First-principles data

grain-boundary diffusion of Zn along the (11-22)[1-100] symmetric tilt boundary of hcp Ru was studied in PBEsol (remark: the same calculation in r2SCAN missed its lab check), where its energy change on segregation from the lowest-energy site in bulk Ru (negative if energetically favourable) equals -0.36 eV.
interphase-boundary diffusion of Ag along coincidence-matched Ru(0001)/Ti-terminated TiN(111) (matched at 16:13 surface cells, rotated by 13.9°, TiN strained by 0.3% and 0.3%) was studied in r2SCAN (remark: this method missed its lab check; an idealized interface), where its energy change on segregation from the lowest-energy site in bulk Ru (negative if energetically favourable) equals -0.75 eV.
Zn diffusion along the coincidence interface of Ru(0001) with O-terminated α-quartz SiO2(0001) (matched at 13:4 surface cells, rotated by 13.9°, SiO2 strained by -0.9% and -0.9%) was studied in r2SCAN (remark: this method missed its lab check; an idealized interface; metastable, as the host can rebuild around the defect), where its energy change on segregation from the lowest-energy site in bulk Ru (negative if energetically favourable) equals -1.34 eV.